DFT results

[r²SCAN+D3(BJ)] CdI2-type magnesium iodide, 2D sheet, 2-layer-thick film: calculated E_g (direct) = 4.687 eV
[PET-OMat-S (machine-learned potential)] orthorhombic silica(110) (No. 20), 8.8 Å slab: surface energy γ = 1.52 J/m^2 [measured: SiO2 (amorphous): mean surface energy 0.259 J/m² (296 K, surface enthalpy, dried precipitated silica gel, heat of solution calorimetry)]
[HSE06@PBE] Ge3Si5 (P3m1), neutral Si vacancy (site 4 of 5), 32-atom cell: calculated largest gap near E_F = 1.037 eV, calculated energy separation between the highest filled and lowest empty states = 1.037 eV
[r²SCAN] cubic AgCuNiSn(110) (No. 216), 6.7 Å slab: surface energy γ = 1.05 J/m^2